Computed values

DFT (r2SCAN) run on Gd4VO4Se4 (C2/m, No. 12) finished: electron effective mass = 14.00 electron masses